Simulation summary

[HSE06] monoclinic Zr3Co4Ge4 (C2/m, #12), Zn atom occupying a Co lattice site (Zn(Co)), 1 of 12 replaced: substitution energy = -0.13 eV
[PET-OMat-S (machine-learned potential)] CoPd2PtSe6 (R-3): elastic constant C44 = 22.17 GPa, highest zone-centre vibration of the computed cell = 221.2 cm⁻¹, energy of mixing from CoPd3Se6 and CoPt3Se6 in the R-3 structure = 28.20 meV/atom, Poisson's ratio (Hill average) = 0.300, longitudinal speed of sound in a polycrystal = 3.223 km/s, transverse speed of sound in a polycrystal = 1.722 km/s
[r2SCAN] trigonal La3Bi2Se (P-3m1, #164), (10-10) facet, thickness t = 11.7 Å: work function = 3.09 eV
[HSE06] orthorhombic Sc3GeTe2 (Fddd, #70), (001) facet, thickness t = 12.0 Å: work function = 3.61 eV
[r2SCAN] trigonal KRhSe2 (P-3m1, #164): calculated smallest direct gap = 1.292 eV
[MS0] trigonal ZnS (P3m1, #156), Hf atom occupying a Zn lattice site (Hf(Zn)) (site 2 of 8), 1 of 24 replaced (remark: doubtful: it includes the strain energy of another functional's geometry): substitution energy = 1.69 eV
[r2SCAN] orthorhombic Pd3Au3Cu2 (Immm, #71), (100) facet, thickness t = 7.8 Å: work function = 5.05 eV
[HSE06] tetragonal Mo5B2P (I4/mcm, #140), Ta atom occupying a Mo lattice site (Ta(Mo)) (site 3 of 3), with 5% tantalum: density of states within about 0.4 eV of the Fermi level = 0.491 states/eV per atom
[r2SCAN] tetragonal Ti7Cu3Al4 (P4mm, #99): energy of formation = -0.29 eV/atom
[SCAN+rVV10] tetragonal Cd2GeSe4 (I-42m, #121), (101) facet, thickness t = 21.0 Å (remark: doubtful: it includes the strain energy of another functional's geometry): surface energy = 0.34 J/m2
[HSE06] tetragonal Sc4HfNi5 (P4/mmm, #123) (remark: doubtful: it includes the strain energy of another functional's geometry): energy of formation = -0.48 eV/atom
[r2SCAN] rhombohedral InRhF6 (R-3, #148), Ni atom occupying a Rh lattice site (Ni(Rh)), 1 of 4 replaced: largest spin moment on one atom = 1.945 μB
[vdW-DF-cx] BaNiO2, (100) film, about 14 Å thick (remark: doubtful: the gap is so narrow that the bands may be crossed or inverted): calculated smallest direct gap = 0.187 eV
[PBEsol] SrHOI (C2/m): energy of formation = -1.98 eV/atom
[r2SCAN+rVV10+SOC] Sc2SeS (P63/mmc), Cl substituting for Se, 1 in 8: density of states within about 0.4 eV of the Fermi level = 0.413 states/eV per atom
[r2SCAN] Nb3Ni5Sb5 (C2), (100) surface, 4.6 Å film: mean distance to the nearest neighbour = 2.459 Å, distance between the film's outermost nuclei = 3.645 Å, shortest distance between two atoms = 2.365 Å
[PBEsol] Rb2CdPb (Cmcm), Sb substituting for Pb, 1 in 8 (remark: doubtful): substitution energy = -0.77 eV
[r2SCAN] NbW (P4/nmm), (100) surface, 11.3 Å film: surface energy = 2.84 J/m2
[r2SCAN+rVV10] rhombohedral GeAs2Te4 (R-3m, #166), C atom occupying an As lattice site (C(As)), 1 of 8 replaced (remark: doubtful: two programs disagree under rev-vdW-DF2): substitution energy = 3.48 eV
[HSE06] tetragonal Co2PtPd (P4/mmm, #123), (110) facet, thickness t = 5.6 Å (remark: doubtful: the cells may be in different spin or electronic states, so their differences needn't come from the stated change): density of states within about 0.2 eV of the Fermi level = 0.365 states/eV per atom, spin polarisation near the Fermi level = -37.01 %, largest spin moment on one atom = 2.599 μB
[PBEsol] tetragonal TiCuSb (I4/mmm, #139), neutral Ti monovacancy (V(Ti)), 30 atoms per supercell: density of states within about 0.4 eV of the Fermi level = 0.529 states/eV per atom
[r2SCAN] cubic perovskite SrSiO3, Zr atom occupying a Sr lattice site (Zr(Sr)), 1 of 8 replaced (remark: doubtful: the moment doesn't fit the electron count, so bands are partly filled on this k-mesh): calculated widest gap near the Fermi level = 3.784 eV, calculated gap between filled and empty levels = 0.000 eV
[PET-OMAD-S (machine-learned potential)] monoclinic YAg4Al8 (C2/m, #12), neutral Ag monovacancy (V(Ag)), 26-site supercell, all Δμ = 0 relative to the elemental phases: defect formation energy = 0.56 eV
[PET-OMat-S (machine-learned potential)] tetragonal Zr4NiAg (P4/mcc, #124): elastic constant C11 = 121.9 GPa, elastic constant C12 = 102.6 GPa, elastic constant C13 = 83.19 GPa, elastic constant C33 = 144.3 GPa, elastic constant C44 = 24.07 GPa